{"formula": "RbBaAs", "sg": "P-62m, hexagonal", "xc": "DFT-PBEsol", "bulk modulus B_0 [GPa]": 25}
{"formula": "Ti3Sn", "sg": "Pm-3m, cubic", "case": "in the unit cell of Sc3Sn", "xc": "WC", "near-Fermi-level density of states (DOS, window half-width ≈ 0.2 eV) [states/eV per atom]": 2.103, "average v_F [10⁵ m/s]": 1.528, "electron spin polarization in an energy window around E_F [%]": -3.27, "max. atomic spin moment m_s [μB]": 0.676}
{"formula": "Ga5AlN2As4", "sg": "Cm", "case": "+3% uniaxial strain along [001]", "xc": "MS-B86bl", "near-Fermi-level density of states (DOS, window half-width ≈ 0.4 eV) [states/eV per atom]": 0.032}
{"formula": "ordered GeSe0.25Te0.75", "sg": "Cm, monoclinic", "case": "(001) biaxial strain, ε = -1.2%", "xc": "DFT-HSE06", "a [Å]": 7.507, "lattice parameter b [Å]": 4.071, "c [Å]": 13.97, "volumetric mass density [g cm⁻³]": 6.002, "⟨d_NN⟩ [Å]": 2.734, "d_min(Se–first shell) [Å]": 2.636}
{"formula": "MgCu2O3", "sg": "Pmmn", "case": "+3% shear strain between [100] and [001]", "xc": "DFT-PBEsol", "near-Fermi-level density of states (DOS, window half-width ≈ 0.4 eV) [states/eV per atom]": 0.359, "total energy per atom referenced to zero strain [meV per atom]": 1.493, "shear stress σ_s [GPa]": 1.607}
{"formula": "Fe2NiB", "sg": "Pnma", "case": "+1.5% shear strain between [001] and [100]", "xc": "DFT-PBEsol", "near-Fermi-level density of states (DOS, window half-width ≈ 0.4 eV) [states/eV per atom]": 0.881, "electron spin polarization in an energy window around E_F [%]": -13.86, "max. atomic spin moment m_s [μB]": 1.836, "total energy per atom referenced to zero strain [meV per atom]": 0.680, "shear stress σ_s [GPa]": 1.570}
{"formula": "Pb2In2O5", "sg": "Immm, orthorhombic", "xc": "DFT-r2SCAN", "volumetric mass density [g cm⁻³]": 5.439, "⟨d_NN⟩ [Å]": 2.079, "a [Å]": 4.023, "lattice parameter b [Å]": 6.216, "c [Å]": 17.68, "average In-site bond length (3 nearest neighbors) [Å]": 1.981}
{"formula": "TiNiGe", "sg": "P-6m2, hexagonal", "case": "in the unit cell of TiIrGe", "xc": "DFT-PBEsol", "near-Fermi-level density of states (DOS, window half-width ≈ 0.2 eV) [states/eV per atom]": 0.738, "average v_F [10⁵ m/s]": 2.499, "isotropic shear modulus μ (Hill approximation) [GPa]": 61.18, "Hill-averaged Young's modulus [GPa]": 154.3, "elastic stiffness constant C11 [GPa]": 195.2, "elastic stiffness constant C12 [GPa]": 74.87}
{"formula": "Fe3Ir3Co8", "sg": "Cmmm, orthorhombic", "case": "uniaxial strain ∥ [010]: +1.5%", "xc": "DFT-PBEsol", "near-Fermi-level density of states (DOS, window half-width ≈ 0.4 eV) [states/eV per atom]": 1.280, "electron spin polarization in an energy window around E_F [%]": -21.03, "max. atomic spin moment m_s [μB]": 2.581, "total energy per atom referenced to zero strain [meV per atom]": 1.437, "uniaxial stress (tension positive) [GPa]": 2.876}
{"formula": "Ni2CuIn2", "sg": "P-3m1", "xc": "MACE-MPA-0 (machine-learned potential)", "isotropic shear modulus μ (Hill approximation) [GPa]": 30.75, "Hill-averaged Young's modulus [GPa]": 83.43, "elastic stiffness constant C11 [GPa]": 133.5, "elastic stiffness constant C12 [GPa]": 84.81, "elastic stiffness constant C13 [GPa]": 66.72, "elastic stiffness constant C33 [GPa]": 170.1}
{"formula": "CuAlS2", "sg": "R-3m, rhombohedral", "experiment": "CuAlS2 (I-42d): electron mass 0.12 m_e (single crystal, exciton reflectivity analysis)", "xc": "WC", "CBM effective mass [mₑ]": 0.38}
{"formula": "BiTlF6", "sg": "Fm-3m", "case": "-1.2% uniaxial strain along [001]", "xc": "HLE17", "remark": "doubtful", "harmonic mean of the directional hole effective masses [mₑ]": 0.889}